First-principles data

r2SCAN gives RbBaYWO6 in F-43m an incompressibility of 146 GPa. r2SCAN predicts that rhombohedral magnesium manganese oxide (Mg2Mn3O8) in R-3m, no. 166 (temperature: 300) has a four-phonon scattering fraction for heat-carrying modes at room temperature from the Boltzmann transport equation with r2SCAN of 3.7 % and a phonon mean-free-path at a normalised accumulated thermal conductivity of 0.5 at room temperature (Peierls–Boltzmann equation, r²SCAN) of 62.8 nm.